Relaxed structures from a DFT study of these cases, among others:
- a bilayer of WSiGeN4 (N-Si-N-W-N-Ge-N from the bottom) on WSi2N4 in AbBcBbA BcCaCcB stacking; sites lettered from the bottom, anions in capitals, strained to a common lattice
- a bilayer of WSiGeN4 (N-Si-N-W-N-Ge-N from the bottom) on WSi2N4 in AbBcBbA CaAbAaC stacking; sites lettered from the bottom, anions in capitals, strained to a common lattice
- a bilayer of WSiGeN4 (N-Si-N-W-N-Ge-N from the bottom) on WSi2N4 midway between AbBcBbA BcCaCcB and AbBcBbA CaAbAaC stacking; sites lettered from the bottom, anions in capitals, strained to a common lattice
- a bilayer of WSiGeN4 (N-Si-N-W-N-Ge-N from the bottom) on WSi2N4 in AbBcBbA AbBcBbA stacking; sites lettered from the bottom, anions in capitals, strained to a common lattice
- a bilayer of WSiGeN4 (N-Si-N-W-N-Ge-N from the bottom) on WSi2N4 sliding from AbBcBbA BcCaCcB to AbBcBbA CaAbAaC stacking; sites lettered from the bottom, anions in capitals, strained to a common lattice
- a bilayer of WSiGeN4 (N-Si-N-W-N-Ge-N from the bottom) on WSi2N4 with its upper layer shifted 1/6 of the cell's long diagonal from AbBcBbA AbBcBbA stacking; sites lettered from the bottom, anions in capitals, strained to a common lattice
- a bilayer of WSiGeN4 (N-Si-N-W-N-Ge-N from the bottom) on WSi2N4 with its upper layer shifted 5/12 of the cell's long diagonal from AbBcBbA AbBcBbA stacking; sites lettered from the bottom, anions in capitals, strained to a common lattice
- a bilayer of WSiGeN4 (N-Si-N-W-N-Ge-N from the bottom) on WSi2N4 with its upper layer shifted 7/12 of the cell's long diagonal from AbBcBbA AbBcBbA stacking; sites lettered from the bottom, anions in capitals, strained to a common lattice

They can include metastable forms, forms that only their symmetry keeps from distorting, and reference structures, such as a clean host or a free molecule. Many lattices were held, and may come from another functional.

A free-standing sheet (1 Ge, 8 N, 3 Si and 2 W atoms), relaxed in r2SCAN+rVV10:
14
Lattice="2.5278 -1.4594 0 2.5278 1.4594 0 0 0 32" pbc="T T F"
N 0 0 7.188
Si 1.685 0 7.671
N 1.685 0 9.406
W 3.37 0 10.654
N 1.685 0 11.903
Si 1.685 0 13.638
N 0 0 14.119
N 0 0 17.614
Si 1.685 0 18.095
N 1.685 0 19.831
W 3.37 0 21.078
N 1.685 0 22.322
Ge 1.685 0 24.171
N 0 0 24.812

A free-standing sheet (1 Ge, 8 N, 3 Si and 2 W atoms), relaxed in r2SCAN+rVV10 with the layers' lateral shift held:
14
Lattice="2.5278 -1.4594 0 2.5278 1.4594 0 0 0 32" pbc="T T F"
N 0.009 0 7.3
Si 1.694 0 7.783
N 1.689 0 9.518
W 3.373 0 10.767
N 1.685 0 12.015
Si 1.674 0 13.75
N 5.043 0 14.231
N 0.855 0 17.502
Si 2.539 0 17.983
N 2.528 0 19.718
W 4.211 0 20.966
N 2.525 0 22.21
Ge 2.518 0 24.059
N 0.833 0 24.7

A free-standing sheet (1 Ge, 8 N, 3 Si and 2 W atoms), relaxed in r2SCAN+rVV10:
14
Lattice="2.5278 -1.4594 0 2.5278 1.4594 0 0 0 32" pbc="T T F"
N 0 0 7.437
Si 1.685 0 7.92
N 1.685 0 9.655
W 3.37 0 10.904
N 1.685 0 12.152
Si 1.685 0 13.887
N 0 0 14.366
N 1.685 0 17.366
Si 3.37 0 17.846
N 3.37 0 19.581
W 0 0 20.829
N 3.37 0 22.073
Ge 3.37 0 23.922
N 1.685 0 24.563

A free-standing sheet (1 Ge, 8 N, 3 Si and 2 W atoms), relaxed in r2SCAN+rVV10 with the layers' lateral shift held:
14
Lattice="2.5278 -1.4594 0 2.5278 1.4594 0 0 0 32" pbc="T T F"
N 5.052 0 7.418
Si 1.682 0 7.9
N 1.683 0 9.635
W 3.369 0 10.884
N 1.685 0 12.132
Si 1.69 0 13.867
N 0.005 0 14.347
N 2.102 0 17.386
Si 3.788 0 17.866
N 3.791 0 19.601
W 0.422 0 20.849
N 3.793 0 22.093
Ge 3.795 0 23.942
N 2.11 0 24.583

A free-standing sheet (1 Ge, 8 N, 3 Si and 2 W atoms), relaxed in r2SCAN+rVV10 with the layers' lateral shift held:
14
Lattice="2.5278 -1.4594 0 2.5278 1.4594 0 0 0 32" pbc="T T F"
N 0 0 7.395
Si 1.685 0 7.877
N 1.685 0 9.613
W 3.37 0 10.861
N 1.685 0 12.11
Si 1.686 0 13.845
N 0 0 14.325
N 2.528 0 17.408
Si 4.214 0 17.888
N 4.213 0 19.624
W 0.842 0 20.871
N 4.213 0 22.115
Ge 4.213 0 23.965
N 2.527 0 24.605

A free-standing sheet (1 Ge, 8 N, 3 Si and 2 W atoms), relaxed in r2SCAN+rVV10 with the layers' lateral shift held:
14
Lattice="2.5278 -1.4594 0 2.5278 1.4594 0 0 0 32" pbc="T T F"
N 0.003 0 7.417
Si 1.688 0 7.9
N 1.686 0 9.635
W 3.371 0 10.884
N 1.685 0 12.132
Si 1.682 0 13.867
N 5.051 0 14.347
N 2.954 0 17.386
Si 4.639 0 17.866
N 4.634 0 19.601
W 1.263 0 20.849
N 4.633 0 22.093
Ge 4.631 0 23.942
N 2.945 0 24.583

A free-standing sheet (1 Ge, 8 N, 3 Si and 2 W atoms), relaxed in r2SCAN+rVV10:
14
Lattice="2.5278 -1.4594 0 2.5278 1.4594 0 0 0 32" pbc="T T F"
N 0 0 7.437
Si 1.685 0 7.919
N 1.685 0 9.655
W 3.37 0 10.903
N 1.685 0 12.152
Si 1.685 0 13.887
N 0 0 14.367
N 3.37 0 17.367
Si 0 0 17.846
N 0 0 19.581
W 1.685 0 20.829
N 0 0 22.073
Ge 0 0 23.923
N 3.37 0 24.563

A free-standing sheet (1 Ge, 8 N, 3 Si and 2 W atoms), relaxed in r2SCAN+rVV10 with the layers' lateral shift held:
14
Lattice="2.5278 -1.4594 0 2.5278 1.4594 0 0 0 32" pbc="T T F"
N 5.047 0 7.3
Si 1.677 0 7.783
N 1.681 0 9.518
W 3.368 0 10.767
N 1.685 0 12.015
Si 1.696 0 13.75
N 0.012 0 14.231
N 4.2 0 17.502
Si 0.831 0 17.983
N 0.842 0 19.718
W 2.53 0 20.966
N 0.846 0 22.21
Ge 0.852 0 24.059
N 4.223 0 24.7

A free-standing sheet (1 Ge, 8 N, 3 Si and 2 W atoms), relaxed in rev-vdW-DF2:
14
Lattice="2.5399 -1.4664 0 2.5399 1.4664 0 0 0 32" pbc="T T F"
N 0 0 7.147
Si 1.693 0 7.635
N 1.693 0 9.381
W 3.386 0 10.63
N 1.693 0 11.878
Si 1.693 0 13.624
N 0 0 14.112
N 0 0 17.609
Si 1.693 0 18.097
N 1.693 0 19.843
W 3.386 0 21.091
N 1.693 0 22.335
Ge 1.693 0 24.198
N 0 0 24.853

A free-standing sheet (1 Ge, 8 N, 3 Si and 2 W atoms), relaxed in rev-vdW-DF2 with the layers' lateral shift held:
14
Lattice="2.5399 -1.4664 0 2.5399 1.4664 0 0 0 32" pbc="T T F"
N 0.009 0 7.261
Si 1.702 0 7.749
N 1.697 0 9.496
W 3.389 0 10.744
N 1.693 0 11.993
Si 1.682 0 13.739
N 5.067 0 14.226
N 0.86 0 17.495
Si 2.551 0 17.983
N 2.541 0 19.729
W 4.232 0 20.977
N 2.537 0 22.221
Ge 2.529 0 24.084
N 0.836 0 24.739

A free-standing sheet (1 Ge, 8 N, 3 Si and 2 W atoms), relaxed in rev-vdW-DF2:
14
Lattice="2.5399 -1.4664 0 2.5399 1.4664 0 0 0 32" pbc="T T F"
N 0 0 7.398
Si 1.693 0 7.886
N 1.693 0 9.632
W 3.386 0 10.881
N 1.693 0 12.129
Si 1.693 0 13.875
N 0 0 14.361
N 1.693 0 17.359
Si 3.386 0 17.847
N 3.386 0 19.593
W 0 0 20.841
N 3.386 0 22.084
Ge 3.386 0 23.948
N 1.693 0 24.602

A free-standing sheet (1 Ge, 8 N, 3 Si and 2 W atoms), relaxed in rev-vdW-DF2 with the layers' lateral shift held:
14
Lattice="2.5399 -1.4664 0 2.5399 1.4664 0 0 0 32" pbc="T T F"
N 5.076 0 7.378
Si 1.69 0 7.866
N 1.691 0 9.612
W 3.385 0 10.86
N 1.693 0 12.109
Si 1.698 0 13.855
N 0.005 0 14.341
N 2.112 0 17.38
Si 3.806 0 17.867
N 3.809 0 19.613
W 0.424 0 20.861
N 3.811 0 22.105
Ge 3.814 0 23.968
N 2.121 0 24.622

A free-standing sheet (1 Ge, 8 N, 3 Si and 2 W atoms), relaxed in rev-vdW-DF2 with the layers' lateral shift held:
14
Lattice="2.5399 -1.4664 0 2.5399 1.4664 0 0 0 32" pbc="T T F"
N 0 0 7.354
Si 1.693 0 7.842
N 1.693 0 9.588
W 3.386 0 10.837
N 1.693 0 12.085
Si 1.694 0 13.831
N 0.001 0 14.318
N 2.54 0 17.404
Si 4.234 0 17.891
N 4.233 0 19.637
W 0.846 0 20.885
N 4.233 0 22.129
Ge 4.233 0 23.992
N 2.539 0 24.646

A free-standing sheet (1 Ge, 8 N, 3 Si and 2 W atoms), relaxed in rev-vdW-DF2 with the layers' lateral shift held:
14
Lattice="2.5399 -1.4664 0 2.5399 1.4664 0 0 0 32" pbc="T T F"
N 0.003 0 7.377
Si 1.696 0 7.865
N 1.694 0 9.612
W 3.387 0 10.86
N 1.693 0 12.109
Si 1.69 0 13.854
N 5.075 0 14.342
N 2.969 0 17.381
Si 4.662 0 17.867
N 4.656 0 19.613
W 1.269 0 20.861
N 4.655 0 22.105
Ge 4.652 0 23.968
N 2.959 0 24.622

A free-standing sheet (1 Ge, 8 N, 3 Si and 2 W atoms), relaxed in rev-vdW-DF2:
14
Lattice="2.5399 -1.4664 0 2.5399 1.4664 0 0 0 32" pbc="T T F"
N 0 0 7.398
Si 1.693 0 7.886
N 1.693 0 9.632
W 3.386 0 10.88
N 1.693 0 12.129
Si 1.693 0 13.875
N 0 0 14.362
N 3.386 0 17.36
Si 0 0 17.847
N 0 0 19.593
W 1.693 0 20.841
N 0 0 22.085
Ge 0 0 23.948
N 3.386 0 24.602

A free-standing sheet (1 Ge, 8 N, 3 Si and 2 W atoms), relaxed in rev-vdW-DF2 with the layers' lateral shift held:
14
Lattice="2.5399 -1.4664 0 2.5399 1.4664 0 0 0 32" pbc="T T F"
N 5.071 0 7.261
Si 1.685 0 7.749
N 1.69 0 9.495
W 3.384 0 10.744
N 1.693 0 11.993
Si 1.704 0 13.739
N 0.012 0 14.226
N 4.22 0 17.496
Si 0.834 0 17.983
N 0.846 0 19.729
W 2.541 0 20.977
N 0.849 0 22.221
Ge 0.858 0 24.084
N 4.244 0 24.739

A free-standing sheet (1 Ge, 8 N, 3 Si and 2 W atoms), relaxed in optB86b-vdW:
14
Lattice="2.539 -1.4659 0 2.539 1.4659 0 0 0 32" pbc="T T F"
N 0 0 7.15
Si 1.693 0 7.641
N 1.693 0 9.387
W 3.385 0 10.636
N 1.693 0 11.885
Si 1.693 0 13.632
N 0 0 14.122
N 0 0 17.602
Si 1.693 0 18.093
N 1.693 0 19.84
W 3.385 0 21.088
N 1.693 0 22.332
Ge 1.693 0 24.194
N 0 0 24.85

A free-standing sheet (1 Ge, 8 N, 3 Si and 2 W atoms), relaxed in optB86b-vdW with the layers' lateral shift held:
14
Lattice="2.539 -1.4659 0 2.539 1.4659 0 0 0 32" pbc="T T F"
N 0.009 0 7.26
Si 1.702 0 7.751
N 1.697 0 9.497
W 3.388 0 10.746
N 1.693 0 11.995
Si 1.681 0 13.742
N 5.065 0 14.232
N 0.86 0 17.492
Si 2.551 0 17.983
N 2.54 0 19.729
W 4.231 0 20.978
N 2.536 0 22.222
Ge 2.528 0 24.084
N 0.835 0 24.74

A free-standing sheet (1 Ge, 8 N, 3 Si and 2 W atoms), relaxed in optB86b-vdW:
14
Lattice="2.539 -1.4659 0 2.539 1.4659 0 0 0 32" pbc="T T F"
N 0 0 7.396
Si 1.693 0 7.887
N 1.693 0 9.634
W 3.385 0 10.882
N 1.693 0 12.131
Si 1.693 0 13.878
N 0 0 14.367
N 1.693 0 17.357
Si 3.385 0 17.847
N 3.385 0 19.593
W 0 0 20.842
N 3.385 0 22.086
Ge 3.385 0 23.948
N 1.693 0 24.604

A free-standing sheet (1 Ge, 8 N, 3 Si and 2 W atoms), relaxed in optB86b-vdW with the layers' lateral shift held:
14
Lattice="2.539 -1.4659 0 2.539 1.4659 0 0 0 32" pbc="T T F"
N 5.074 0 7.376
Si 1.689 0 7.867
N 1.691 0 9.613
W 3.384 0 10.862
N 1.692 0 12.111
Si 1.698 0 13.858
N 0.005 0 14.347
N 2.111 0 17.377
Si 3.804 0 17.867
N 3.808 0 19.614
W 0.423 0 20.862
N 3.809 0 22.106
Ge 3.813 0 23.968
N 2.12 0 24.624

A free-standing sheet (1 Ge, 8 N, 3 Si and 2 W atoms), relaxed in optB86b-vdW with the layers' lateral shift held:
14
Lattice="2.539 -1.4659 0 2.539 1.4659 0 0 0 32" pbc="T T F"
N 0 0 7.352
Si 1.692 0 7.843
N 1.692 0 9.59
W 3.385 0 10.839
N 1.692 0 12.088
Si 1.694 0 13.834
N 0.001 0 14.324
N 2.54 0 17.401
Si 4.233 0 17.891
N 4.231 0 19.637
W 0.846 0 20.886
N 4.231 0 22.13
Ge 4.231 0 23.992
N 2.539 0 24.648

A free-standing sheet (1 Ge, 8 N, 3 Si and 2 W atoms), relaxed in optB86b-vdW with the layers' lateral shift held:
14
Lattice="2.539 -1.4659 0 2.539 1.4659 0 0 0 32" pbc="T T F"
N 0.003 0 7.376
Si 1.696 0 7.867
N 1.694 0 9.613
W 3.386 0 10.862
N 1.692 0 12.111
Si 1.689 0 13.857
N 5.073 0 14.347
N 2.968 0 17.378
Si 4.661 0 17.867
N 4.655 0 19.614
W 1.269 0 20.862
N 4.654 0 22.106
Ge 4.65 0 23.968
N 2.957 0 24.624

A free-standing sheet (1 Ge, 8 N, 3 Si and 2 W atoms), relaxed in optB86b-vdW:
14
Lattice="2.539 -1.4659 0 2.539 1.4659 0 0 0 32" pbc="T T F"
N 0 0 7.396
Si 1.693 0 7.887
N 1.693 0 9.633
W 3.385 0 10.882
N 1.693 0 12.131
Si 1.693 0 13.877
N 0 0 14.368
N 3.385 0 17.358
Si 0 0 17.847
N 0 0 19.593
W 1.693 0 20.842
N 0 0 22.086
Ge 0 0 23.948
N 3.385 0 24.604

A free-standing sheet (1 Ge, 8 N, 3 Si and 2 W atoms), relaxed in optB86b-vdW with the layers' lateral shift held:
14
Lattice="2.539 -1.4659 0 2.539 1.4659 0 0 0 32" pbc="T T F"
N 5.069 0 7.26
Si 1.684 0 7.751
N 1.689 0 9.497
W 3.383 0 10.746
N 1.693 0 11.995
Si 1.704 0 13.742
N 0.012 0 14.232
N 4.218 0 17.492
Si 0.834 0 17.983
N 0.846 0 19.729
W 2.54 0 20.978
N 0.849 0 22.222
Ge 0.858 0 24.084
N 4.243 0 24.74

A free-standing sheet (1 Ge, 8 N, 3 Si and 2 W atoms), relaxed in LDA:
14
Lattice="2.5182 -1.4539 0 2.5182 1.4539 0 0 0 32" pbc="T T F"
N 0 0 7.149
Si 1.679 0 7.63
N 1.679 0 9.363
W 3.358 0 10.598
N 1.679 0 11.832
Si 1.679 0 13.566
N 0 0 14.047
N 0 0 17.692
Si 1.679 0 18.173
N 1.679 0 19.906
W 3.358 0 21.14
N 1.679 0 22.371
Ge 1.679 0 24.215
N 0 0 24.852

A free-standing sheet (1 Ge, 8 N, 3 Si and 2 W atoms), relaxed in LDA with the layers' lateral shift held:
14
Lattice="2.5182 -1.4539 0 2.5182 1.4539 0 0 0 32" pbc="T T F"
N 0.006 0 7.297
Si 1.685 0 7.778
N 1.681 0 9.511
W 3.359 0 10.746
N 1.679 0 11.98
Si 1.671 0 13.714
N 5.028 0 14.194
N 0.848 0 17.544
Si 2.526 0 18.025
N 2.519 0 19.758
W 4.196 0 20.992
N 2.516 0 22.223
Ge 2.511 0 24.067
N 0.832 0 24.704

A free-standing sheet (1 Ge, 8 N, 3 Si and 2 W atoms), relaxed in LDA:
14
Lattice="2.5182 -1.4539 0 2.5182 1.4539 0 0 0 32" pbc="T T F"
N 0 0 7.475
Si 1.679 0 7.956
N 1.679 0 9.69
W 3.358 0 10.924
N 1.679 0 12.159
Si 1.679 0 13.892
N 0 0 14.371
N 1.679 0 17.366
Si 3.358 0 17.847
N 3.358 0 19.58
W 0 0 20.814
N 3.358 0 22.045
Ge 3.358 0 23.889
N 1.679 0 24.525

A free-standing sheet (1 Ge, 8 N, 3 Si and 2 W atoms), relaxed in LDA with the layers' lateral shift held:
14
Lattice="2.5182 -1.4539 0 2.5182 1.4539 0 0 0 32" pbc="T T F"
N 5.033 0 7.449
Si 1.676 0 7.93
N 1.677 0 9.663
W 3.357 0 10.898
N 1.679 0 12.132
Si 1.683 0 13.866
N 0.005 0 14.345
N 2.094 0 17.393
Si 3.774 0 17.873
N 3.777 0 19.606
W 0.42 0 20.84
N 3.778 0 22.071
Ge 3.781 0 23.915
N 2.102 0 24.552

A free-standing sheet (1 Ge, 8 N, 3 Si and 2 W atoms), relaxed in LDA with the layers' lateral shift held:
14
Lattice="2.5182 -1.4539 0 2.5182 1.4539 0 0 0 32" pbc="T T F"
N 0 0 7.42
Si 1.679 0 7.901
N 1.679 0 9.635
W 3.357 0 10.869
N 1.678 0 12.104
Si 1.68 0 13.837
N 0 0 14.317
N 2.519 0 17.421
Si 4.198 0 17.901
N 4.197 0 19.635
W 0.839 0 20.869
N 4.197 0 22.099
Ge 4.197 0 23.943
N 2.518 0 24.58

A free-standing sheet (1 Ge, 8 N, 3 Si and 2 W atoms), relaxed in LDA with the layers' lateral shift held:
14
Lattice="2.5182 -1.4539 0 2.5182 1.4539 0 0 0 32" pbc="T T F"
N 0.003 0 7.448
Si 1.681 0 7.929
N 1.68 0 9.663
W 3.358 0 10.898
N 1.679 0 12.132
Si 1.676 0 13.866
N 5.033 0 14.346
N 2.943 0 17.394
Si 4.622 0 17.873
N 4.617 0 19.607
W 1.258 0 20.84
N 4.616 0 22.071
Ge 4.613 0 23.915
N 2.934 0 24.552

A free-standing sheet (1 Ge, 8 N, 3 Si and 2 W atoms), relaxed in LDA:
14
Lattice="2.5182 -1.4539 0 2.5182 1.4539 0 0 0 32" pbc="T T F"
N 0 0 7.475
Si 1.679 0 7.956
N 1.679 0 9.689
W 3.358 0 10.924
N 1.679 0 12.158
Si 1.679 0 13.892
N 0 0 14.372
N 3.358 0 17.368
Si 0 0 17.846
N 0 0 19.58
W 1.679 0 20.814
N 0 0 22.045
Ge 0 0 23.889
N 3.358 0 24.525

A free-standing sheet (1 Ge, 8 N, 3 Si and 2 W atoms), relaxed in LDA with the layers' lateral shift held:
14
Lattice="2.5182 -1.4539 0 2.5182 1.4539 0 0 0 32" pbc="T T F"
N 5.031 0 7.296
Si 1.673 0 7.778
N 1.676 0 9.511
W 3.356 0 10.746
N 1.679 0 11.98
Si 1.686 0 13.714
N 0.008 0 14.194
N 4.188 0 17.544
Si 0.831 0 18.025
N 0.839 0 19.758
W 2.519 0 20.992
N 0.841 0 22.223
Ge 0.847 0 24.067
N 4.204 0 24.704

A free-standing sheet (1 Ge, 8 N, 3 Si and 2 W atoms), relaxed in r2SCAN+rVV10 with the layers' lateral shift held:
14
Lattice="2.5278 -1.4594 0 2.5278 1.4594 0 0 0 32" pbc="T T F"
N 2.528 1.45 7.37
Si 1.685 -0.01 7.853
N 1.685 -0.004 9.588
W 3.37 -0.002 10.837
N 1.685 0 12.085
Si 1.686 0.013 13.82
N 2.528 -1.446 14.3
N 2.528 0.351 17.432
Si 4.214 0.352 17.913
N 4.213 0.365 19.648
W 0.842 0.367 20.896
N 4.213 0.368 22.14
Ge 4.213 0.376 23.989
N 2.528 0.376 24.63
